{"formula": "monoclinic Al₄CoNi", "sg": "P2/m", "xc": "r2SCAN-L", "electronic density of states near the Fermi level (within about 0.4 eV) [states/eV per atom]": 0.285}
{"formula": "Mg2CdZnO4", "sg": "P-4m2", "case": "at 4 GPa", "xc": "revTPSS", "theoretical smallest direct gap [eV]": 1.380}